First-principles data

DD-PBE0 on HSE06 geometries predicts that Al on Si's site next to Au on Si's site in diamond cubic Si in Fd-3m (charge -1, spin 1/2, about Cs symmetry, nucleus: Si with 3 Si at 2.34 to 2.37 Å and 1 Al at 2.43 Å, 4.49 Å from the atom with the most spin, mean of 2 alike) (remark: the isotropic part lacks core polarization) has an isotropic hyperfine constant a(²⁹Si) of -14.5 MHz and an axial component b of the ²⁹Si hyperfine tensor (A∥ = a + 2b) of -3.65 MHz.